r2SCAN molecular dynamics run on clean (100) surface of tungsten, one impact of a neutral 8 eV He atom, incident along the normal, on a line that passes 0.42 Å from W at the top and 1.76 Å from W 1.5 Å below the top, slab at 0 K, depths below the host's highest atom, negative above it (remark: one trajectory, not a mean) finished: projectile depth at 0.7 fs = -3.47 Å, projectile depth at 4 fs = -2.82 Å, projectile depth at 7.3 fs = -2.17 Å, projectile depth at 10.7 fs = -1.52 Å, projectile depth at 13.7 fs = -1.15 Å, projectile depth at 16.4 fs = -1.29 Å
DFT-PBEsol run on monoclinic hafnia, Ti_{i} diffusion, path: the lowest for long-range travel along one line, charge +2 (remark: a change of spin could lower the barrier; not checked against measurements) finished: activation energy for migration = 2.74 eV, migration volume ΔVm = ∂Em/∂P = 11.1 Å³, ∂Em/∂ε_biax in the (001) plane, tensile strain positive = -98 meV/%, strain sensitivity of the diffusion (migration) barrier, ∂Em/∂ε, uniaxial stress along [100], tension positive = -93 meV/%
r2SCAN-D4//ωB97X-D3(BJ) run on gas-phase dissociative electron attachment e⁻ + ZnMe(NEt2) → ZnMe⁻ + NEt2 (remark: not checked against measurements) finished: 0 K thermochemical threshold energy = 2.15 eV
r2SCAN+rVV10//rev-vdW-DF2 run on the reaction C2H5* → CH3* + CH2* on Rh(111) (remark: not checked against measurements; the slab's lower magnetic state isn't used) finished: ΔE_rxn (species adsorbed separately) = -0.12 eV
RPBE//rev-vdW-DF2 run on Mo(NH2)I* + H* → Mo(NH2)* + HI* on the Mo/N-terminated β-Mo2N(001) surface (remark: the program warned about an electronic state; a much lower path may exist; no saddle, and the path may rise further) finished: activation energy along the proposed path, from separately adsorbed reactants = 3.21 eV
DFT-HSE06 run on free-standing 1T-ZrS2 ML with OH in place of one S atom (remark: a shallow level, mostly set by the cell's size; depends on the cell's size; such values missed their lab check) finished: donor level (0/+) above Ev = 1.83 eV, donor level (0/+) below Ec = 0.23 eV, absolute (+1/0) transition level (vacuum level = 0) = -5.28 eV
ωB97M-V/SMD//B3LYP-D4 run on first intermediate in the aqueous cleavage of the Si-O bond of Si(OH)3-OB(OH)2 (a cluster model of borosilicate glass) by water (helped by H3PO4), 3 further explicit waters, etchant at 1 mol/L, associative path; at this point: adduct finished: Wiberg index of the scissile Si–O bond to the leaving group = 0.54, partial charge on the central Si from IAO population analysis = 1.89 e, IAO partial charge of the leaving oxygen atom = -0.84 e
PBEsol ΔSCF on r2SCAN+rVV10 geometries run on bare a-InGaZnO4, Al atom (in CH3AlCl; bonded to C and Cl, and to 2 O of the surface) of reacted AlMe2Cl (split into CH3AlCl (on O) and CH3 (on O)), coverage 0.86 per nm² (remark: not checked against measurements; one small patch, and a learned potential made the glass; other products may be lower) finished: Al 2p3/2 core-level shift (CLS) referenced to Al coordinated by 2 C and Cl in the free AlMe2Cl molecule = -0.83 eV
DFT-HSE06 run on zinc-blende Si0.5Ge0.5 in F-43m, #216, interstitial copper, an ordered alloy, charge 0, spin 1/2, about Td symmetry, nucleus: Cu with 4 Si at 2.45 Å and 6 Ge at 2.80 to 2.81 Å, part of the defect and with the most spin (remark: probably depends on the cell's size) finished: local spin population from Voronoi analysis = 0.130 electrons, s-orbital spin population in the atom's PAW sphere = 0.064 electrons, Np↑ − Np↓ in the atom's PAW sphere = 0.003 electrons, atomic d spin population ρd (PAW sphere) = -0.010 electrons
RPBE ΔSCF on r2SCAN+rVV10 geometries run on adsorbate-free Ru(0001), surface Ru atom (bonded to 9 Ru, and to W of the adsorbate; level with the adsorbate-free surface's top heavy atom) beside the adsorbed product of the step WF6 → WF5* + F*, coverage 0.99 per nm² (remark: its lab check passed, but had no case like this; the product may have lower forms) finished: BE(Ru 3d5/2) relative to the Fermi edge with single-line experimental calibration = 279.81 eV, Ru 3d5/2 relative binding energy (substrate line set to zero) = -0.18 eV
r2SCAN + T-matrix and Boltzmann transport run on C in Fd-3m, Li on C's site, charge +1, 2 unpaired electrons, Li relaxed off the site, no free-carrier scattering, 1e20 defects/cm³ (remark: this method missed its lab check on dopants that give free carriers; leaves out scattering by the defect's spin or reorientation; rough, as an atom is too loosely held to be harmonic) finished: mean defect scattering rate of 4 THz phonons = 0.68 ns⁻¹, mean defect scattering rate of 6 THz phonons = 4.0 ns⁻¹, mean defect scattering rate of 8 THz phonons = 16 ns⁻¹, mean defect scattering rate of 12 THz phonons = 250 ns⁻¹, mean defect scattering rate of 16 THz phonons = 150 ns⁻¹, mean defect scattering rate of 24 THz phonons = 110 ns⁻¹
DFT-r2SCAN run on O vacancy holding one H in amorphous Sn-Zn oxide (Sn:Zn = 1:2), charge +1, with H bonded to Zn at 1.70 Å, Zn at 1.92 Å, Sn at 2.14 Å, and 2.57 Å from the nearest O (remark: a learned potential made the glass; this method's wavenumbers just missed their lab check) finished: highest harmonic vibrational frequency of H = 1317 cm⁻¹, Bader net charge on hydrogen = -0.47 e
ωB97M-V/C-PCM//B3LYP-D4 run on the aqueous cleavage of the Si-O bond of SiF2-O in the ring SiF2O(SiH2O)2 (a cluster model of strained SiO2) by HF2⁻, 3 further explicit waters, etchant at 1 mol/L, associative path (remark: this method missed its lab check) finished: free energy of the pre-reaction complex with respect to the isolated reactants at 25 °C = 23.4 kJ/mol, free energy of the Si–F bond-forming transition state TS1 relative to the isolated reactants at 25 °C = 29.1 kJ/mol, Gibbs energy change from the separated reactants to the first intermediate (adduct) at 25 °C = 11.2 kJ/mol, Gibbs free energy of TS2 (Si–O bond formation with H transfer) relative to the separated reactants at 25 °C = 21.2 kJ/mol, ΔG of the second intermediate vs. separated reactants (adduct, 25 °C) = 5.3 kJ/mol, ΔG(TS3, 2 H transfers) vs. separated reactants at 25 °C = 18.8 kJ/mol
harmonic transition-state theory on r2SCAN+rVV10//rev-vdW-DF2 run on Hf(CH2)(ads) → Hf(ads) + CH2(ads) on HfN(100) with mixed Hf/N termination (remark: the same calculation in rev-vdW-DF2 missed its lab check on barriers; the program warned about an electronic state) finished: log10(k1/s⁻¹), forward step, T = 200 °C = -8.2, log10(k1/s⁻¹), forward step, T = 300 °C = -4.5, log10(k1/s⁻¹), forward step, T = 400 °C = -2.0, log10 of the reverse rate constant in s⁻¹ at 300 °C, per site at unit coverages = 7.8
DFT-HSE06 run on La,Ce-codoped polar orthorhombic (Pca2_1) ZrO2 with La on 12.5% and Ce on 6.25% of the cation sites and compensating vacancies on 3.12% of the O sites, stress-free, one quasi-random Zr26La4Ce2O62 cell, single domain, axis 1 the long one and 3 along the polarization as counted from fluorite (remark: not checked against measurements; the polar phase is strongly distorted) finished: d33 = -1.0 pm/V, d31 = -2.0 pm/V, d32 = -1.5 pm/V, d15 = 2.1 pm/V, d24 = 6.9 pm/V, effective piezoelectric coefficient d33,f of a clamped film along c = -2.09 pm/V
r2SCAN + a Boltzmann size-effect model run on orthorhombic B2CoW2 in Immm, #71, (110) top surface, current along [1-11], single crystal with fully diffuse surfaces (remark: not checked against measurements; its bulk resistivity comes from a calculation that missed its lab check) finished: 295 K resistivity of a square nanowire, 5 nm × 5 nm cross-section = 46.7 uOhm cm, 295 K resistivity of a square nanowire, 10 nm × 10 nm cross-section = 33.6 uOhm cm, 295 K resistivity of a square nanowire, 20 nm × 20 nm cross-section = 27.0 uOhm cm
DFT-HSE06 run on wurtzite ZnO with Be on 25% of the cation sites, stress-free, one quasi-random Zn36Be12O48 cell (remark: the same calculation in r2SCAN+rVV10 missed its lab check) finished: in-plane optical dielectric constant (perpendicular to c) = 3.54, out-of-plane optical dielectric constant (parallel to c) = 3.61
DFT-PBEsol run on Cd-doped (11-21)[1-100] symmetric tilt GB in hcp Ti, one solute atom per 0.74 nm² (remark: the same calculation in r2SCAN missed its lab check) finished: ΔE_seg for the most stable segregation site, bulk Ti substitutional reference (negative = attractive) = -0.15 eV
r2SCAN+rVV10 run on clean TiN (100) facet, reaction Ru(chd)(CO)3 → C9H7O3Ru* + H* (by C-H scission, with the H going to the surface's N; Ru(chd)(CO)3 = tricarbonyl(1,3-cyclohexadiene)ruthenium), 1.16 nm² cell finished: Bader charge on the reacting Ti atom in the transition state = 1.90 e, Bader charge on the reacting N atom in the transition state = -1.71 e, Bader charge on the reacting C atom in the transition state = -0.52 e, Bader charge on the reacting H atom in the transition state = 0.34 e
DFT-r2SCAN run on Gd,Si-codoped polar orthorhombic (Pca2_1) HfO2 with Gd on 12.5% and Si on 6.25% of the cation sites and compensating vacancies on 3.12% of the O sites, stress-free, one quasi-random Hf26Gd4Si2O62 cell (remark: not checked against measurements; the polar phase is strongly distorted) finished: Hill-averaged bulk modulus = 151 GPa, shear modulus (Voigt–Reuss–Hill average) = 71 GPa
CCSD(T)//ωB97X-D3(BJ) run on fragmentation of a free GaI molecule into the Ga⁻ anion and atomic iodine upon electron capture (remark: not checked against measurements; an atom's spin-orbit lowering may be too small) finished: 0 K thermochemical threshold energy = 3.12 eV
r2SCAN+rVV10 run on adatom of H on the Se face on free-standing monolayer MoSSe (Janus 2H) (remark: the same atoms are lower as another defect; not checked against measurements) finished: neutral defect formation energy referenced to H2 gas = 1.77 eV
HSE06 on r2SCAN+rVV10 geometries run on Pbcn-phase HfO2 supercell with 6.25 Al and 3.12 Si substituents per 100 cation sites and 1.56 charge-compensating vacancies per 100 O sites, stress-free, one quasi-random Hf29Al2SiO63 cell (remark: not checked against measurements) finished: ΔE relative to the polar Pca2_1 phase = 3.1 meV per formula unit
optB88-vdW//rev-vdW-DF2 run on CH3C(CH3)NH on the (111) surface of molybdenum (remark: the same calculation in rev-vdW-DF2 missed its lab check on binding energies) finished: harmonic free energy of adsorption at 10 Pa and 200 °C = -0.72 eV, harmonic free energy of adsorption at 10 Pa and 300 °C = -0.44 eV, harmonic free energy of adsorption at 10 Pa and 400 °C = -0.16 eV
r2SCAN with semicore states run on amorphous In-Ga-Zn-O (In:Ga:Zn = 2:1:2), O atom (bonded to 2 In and 1 Zn at 2.15 to 2.16 Å), defect-free, quenched sample 3 (remark: such values missed their lab check; a learned potential made the glass) finished: NQCC C_Q for ¹⁷O = 2.95 MHz
transition-state theory on r2SCAN+rVV10 run on amorphous SiO2 with one OH group per six Si atoms (Si36O75H6 model), reaction Si-O + HCl → Si-Cl + H-O of one molecule with one Si-O bond, at one 1.61 Å bond picked for a low transition state, with the attacked Si bonded to 4 O, and the leaving O to 2 Si at an angle of 140° to the bond (remark: not checked against measurements; the glass is a bond-switching model; may be several orders of magnitude too high; the highest of 2 saddles; rough, as the saddle's unstable mode wasn't resolved; a higher saddle may lie on the way; no tunnelling or back reaction) finished: intrinsic rate constant at 25 °C with the molecule in place at the bond (log10 of the value in s⁻¹) = -9.7, log10 of the reaction rate per bond in s⁻¹ at 25 °C, in equilibrium with the gas at 1 bar = -9.7
ωB97M-V//ωB97X-D3(BJ) run on the gas-phase dissociative electron attachment e⁻ + In(NHMe) → In + NHMe⁻ (remark: not checked against measurements) finished: 0 K thermochemical threshold energy = 2.28 eV
DFT-r2SCAN run on AlN (aluminum nitride), aluminum self-interstitial, charge -1, atom: N with 4 Al at 1.82 to 1.87 Å, 3.4 Å from the defect finished: net Bader charge on N in the ground state = -2.43 e, N Bader charge variation ΔQ with respect to the perfect lattice = -0.03 e
RPBE on rescaled rev-vdW-DF2 geometries run on O_Si in TiSi2(111) (C54 phase, Si termination, depth 0.6 Å), axes a < b < c, O relaxes off the site (remark: the same calculation in rev-vdW-DF2 missed its lab check on pure metals; the clean surface is partly reconstructed) finished: reaction energy for substituting O for Si, consuming H2O(g) and releasing H2(g) and Si(s) = -0.09 eV, segregation energy relative to the equivalent site 4.4 Å below the surface (negative if this site is favored) = -2.12 eV
HISS run on tin substituting for gallium together with added hydrogen near the amorphous Al2O3/amorphous InGa3Zn2O8 interface, 6.3 Å into the amorphous InGa3Zn2O8 from interface 1 (remark: one site in one model; a metastable level in HSE06; the same calculation in HSE06 missed its lab check) finished: (+1/0) charge transition level above the VBM of amorphous InGa3Zn2O8 = 2.70 eV
ωB97M-V//ωB97X-D3(BJ) run on gaseous MgS, name: magnesium monosulfide finished: Mg 3s character of the excess-electron orbital in the relaxed anion = 50 %, S 3p character of the excess-electron orbital in the relaxed anion = 29 %, weight of the relaxed anion's excess-electron orbital outside the span of the occupied free-atom shells = 19 %, r.m.s. radius of the attached electron's orbital in the geometry-optimised anion = 2.5 Å
LAK with a full core hole on r2SCAN geometries run on amorphous In-Ga-Zn-O (In:Ga:Zn = 5:1:3), O atom (neighbours Zn at 1.92 Å (which has 4 O), Ga at 1.94 Å (5 O), In at 2.19 Å (5 O), In at 2.35 Å (6 O); 3.21 Å from the defect) at an O vacancy (charge +2; the missing O was bonded to 1 Ga and 2 Zn; nearest metals Zn at 2.4 Å, Ga at 2.5 Å, Zn at 2.7 Å, Zn at 3.0 Å and Zn at 3.4 Å) (remark: such values missed their lab check; a learned potential made the glass; includes a lasting rearrangement of the glass) finished: O K-edge NEXAFS onset shift referenced to the same atom without the defect = -0.58 eV, O K-edge XAS spectral centroid relative to that of the same atom in the absence of the defect = 0.34 eV